Computed values

[HSE06] α-alumina [No. 167], Ca_Al-Ca_Al pair, charge -1, spin 1/2, about C1 symmetry, nucleus: Al with 6 O at 1.82 to 1.97 Å, 1.92 Å from the atom with the most spin (remark: the isotropic part lacks core polarization): smallest-magnitude principal component of A(²⁷Al) = -17.1 MHz, aluminum-27 A-tensor principal value ranked second by magnitude = -18.3 MHz, ²⁷Al principal hyperfine constant Aii (largest in magnitude) = -19.3 MHz
[HSE06] w-aluminum nitride, H_i-Ti_Al pair, charge +1, spin 1/2, about Cs symmetry, nucleus: Al with 4 N at 1.88 to 1.90 Å, 3.21 Å from the atom with the most spin (remark: this charge is never the stable one; the isotropic part lacks core polarization): smallest-magnitude principal component of A(²⁷Al) = 14.4 MHz, aluminum-27 A-tensor principal value ranked second by magnitude = 15.1 MHz, ²⁷Al principal hyperfine constant Aii (largest in magnitude) = 18.6 MHz